Simulation summary

[transition-state theory on CCSD(T)//PBE0-D3(BJ)] gas-phase reaction GeH3(vinyl) → GeH2 + C2H4 (remark: not checked against measurements): log10[k∞(200 °C)/s⁻¹] = -12.8, log10[k∞(300 °C)/s⁻¹] = -8.1, log10[k∞(400 °C)/s⁻¹] = -4.9
[r2SCAN+rVV10] 180° DW on (10-10) in wurtzite-type Al0.167Ga0.833N, IDB* (zigzag) domain wall, one random supercell of 216 sites, no configurational averaging: cell length a (monodomain) = 3.164 angstrom, c_single-domain = 5.145 angstrom
[r2SCAN+rVV10] zinc-blende-type GaN alloyed with La at a cation fraction of 16.7%, zero stress, one Ga40La8N48 special quasirandom structure (SQS): mean Bader charge on Ga atoms = 1.62 e, mean Bader charge on La atoms = 1.83 e, mean Bader charge on N atoms = -1.65 e
[r2SCAN] amorphous mixed oxide of indium, gallium and zinc in the atomic proportions 1:3:2, O atom (bonded to 2 In and 1 Ga; 2.66 Å from the defect) at an O vacancy holding one H (charge +1; as H on metal; the missing O was bonded to 1 In and 2 Ga; nearest metals Ga at 1.8 Å, In at 2.1 Å, Ga at 2.8 Å, Ga at 3.2 Å and Ga at 3.2 Å) (remark: not checked against measurements; a learned potential made the glass; without the cell's charged background, about 0.2 eV higher per unit of positive charge; with the core hole its sign may differ): initial-state contribution to the O 1s binding energy shift from the average over O atoms in the defect-free film = -0.10 eV, initial-state contribution to the O 1s binding energy shift, referenced to the same atom with no defect present = -0.17 eV
[B2GP-PLYP-D3(BJ)//ωB97X-D3(BJ)] gaseous MoF2(OH), name: difluoro(hydroxo)molybdenum (remark: not checked against measurements; spin-contaminated): vertical electron affinity EA_v = 0.81 eV
[r2SCAN] amorphous mixed oxide of indium, gallium and zinc in the atomic proportions 10:1:1, O atom (bonded to 4 In; 2.86 Å from the defect) at interstitial H (charge -1; as a hydroxyl; nearest metals In at 2.4 Å, In at 2.5 Å, In at 2.6 Å, In at 2.9 Å and In at 3.1 Å) (remark: not checked against measurements; a learned potential made the glass; it may ionize in a larger cell; metals trap two of the electrons, and in HSE06 such forms are almost never as stable as charge +1; without the cell's charged background, about 0.2 eV higher per unit of positive charge; with the core hole its sign may differ): initial-state contribution to the O 1s binding energy shift from the average over O atoms in the defect-free film = -0.39 eV, initial-state contribution to the O 1s binding energy shift, referenced to the same atom with no defect present = -0.06 eV
[B2GP-PLYP-D3(BJ)//ωB97X-D3(BJ)] the gas-phase dissociative electron attachment e⁻ + Bi(NMe2) → Bi⁻ + NMe2 (remark: not checked against measurements; a ground state's spin is unsure): thermochemical threshold Eth(0 K) = 0.57 eV
[HSE06 on r2SCAN geometries] amorphous In-Ga oxide (In:Ga = 3:1), In atom (neighbours O at 2.15, 2.22, 2.25, 2.26, 2.28 and 2.31 Å; nearest metal In at 3.31 Å; 4.7 Å from the defect) at an O vacancy (charge +1; the missing O was bonded to 3 In and 1 Ga; nearest metals Ga at 1.9 Å, In at 2.1 Å, In at 2.4 Å, In at 2.5 Å and In at 3.7 Å) (remark: not checked against measurements; a learned potential made the glass; this method's Ga and In couplings were 30 to 70% too small in two measured radicals; the isotropic part lacks core polarization; this form is never the stable one in HSE06): A_iso(¹¹⁵In) = 100 MHz, ¹¹⁵In hyperfine coupling tensor principal component (smallest in magnitude) = 95.0 MHz, middle eigenvalue of the In-115 hyperfine matrix (ordered by magnitude) = 95.0 MHz, ¹¹⁵In hyperfine coupling tensor principal component (largest in magnitude) = 108 MHz
[r2SCAN+rVV10] Y-substituted wurtzite AlN (33.3% cation-site substitution), (0001) epitaxial film, +3% biaxial strain, alloy modeled by one Al32Y16N48 SQS: mean Bader charge on Al atoms = 2.47 e, mean Bader charge on Y atoms = 1.98 e, mean Bader charge on N atoms = -2.31 e
[transition-state theory with Eckart tunneling on PBE0-D3(BJ)//ωB97X-D3(BJ)] the gas-phase abstraction Ni(tmeda)Cl2 + CH3 → Ni(CH3N(CH2)CH2CH2N(CH3)CH3)Cl2 + CH4, tmeda: tetramethylethylenediamine (remark: not checked against measurements; spin-contaminated): log10 of the high-pressure-limit rate constant (cm³ molecule⁻¹ s⁻¹) at 100 °C = -26.4, log10 of the high-pressure-limit rate constant (cm³ molecule⁻¹ s⁻¹) at 200 °C = -24.0, log10 of the high-pressure-limit rate constant (cm³ molecule⁻¹ s⁻¹) at 300 °C = -22.3, log10 of the high-pressure-limit rate constant (cm³ molecule⁻¹ s⁻¹) at 400 °C = -21.1
[r2SCAN+rVV10] TaC/o-Hf0.5Zr0.5O2/TaC stack in short circuit ((001)-oriented Pca2_1 film, C-terminated (111) electrodes), 8 cation planes thick, ordered alloy, rock-salt TaC strained to fit the film, single domain, polarization counted from cubic fluorite, at the interface that the polarization points toward (remark: not checked against measurements; an electrode reconstructed; an interface reacted; the film reconstructed here): Hf(film)–Ta(electrode) contacts per unit interface area = 8.8 per nm², smallest interatomic separation between film-side Hf and electrode-side Ta = 3.12 angstrom, average Hf–Ta contact length (Hf in the film, Ta in the electrode) = 3.46 angstrom, Zr(film)–Ta(electrode) contacts per unit interface area = 11.4 per nm², smallest interatomic separation between film-side Zr and electrode-side Ta = 3.13 angstrom, average Zr–Ta contact length (Zr in the film, Ta in the electrode) = 3.61 angstrom
[HSE06 on r2SCAN geometries] amorphous gallium-zinc oxide (2:1 Ga:Zn), Zn atom (neighbours O at 1.89, 1.92, 2.13 and 2.14 Å; H at 1.93 Å; nearest metal Ga at 2.88 Å; 1.93 Å from the defect) at interstitial H (charge 0; as H on metal; nearest metals Zn at 1.8 Å, Zn at 1.9 Å, Zn at 2.8 Å, Zn at 3.1 Å and Ga at 3.3 Å) (remark: a learned potential made the glass; this form is never the stable one in HSE06): s contribution to the local spin moment in the PAW sphere = -0.009 electrons, p-projected spin density integrated over the atomic PAW sphere = 0.000 electrons, l = 2 spin population in the atom's PAW augmentation sphere = 0.029 electrons